DFT results

orthorhombic gadolinium scandate was studied in HSE06 on r2SCAN+rVV10 geometries (remark: 4f levels left out), where its calculated band gap E_g equals 6.33 eV.
The reaction Hf* + Hacac(g) → Hf(acac)* + H* (on O) at a top Hf atom (originally bonded to 6 O) on bare monoclinic HfO2(-111) (1.31 nm² cell) was studied in HSE06-D3(BJ)//r2SCAN+rVV10 (remark: not checked against measurements), where its energy of reaction for ligand uptake equals -2.82 eV.